Calculated properties

compound & symmetry & method & Zr-site V_zz [×10²¹ V/m²] & η of the EFG at Zr & magnitude of the Zr quadrupole coupling constant [MHz] & highest-frequency Zr NQR line [MHz] & Se-site V_zz [×10²¹ V/m²] & η of the EFG at Se \\
\hline
Cu4ZrSe4 & I-42m & DFT (r2SCAN) & -0.033 & 0.00 & 0.140 & 0.042 & -5.02 & 0.14 \\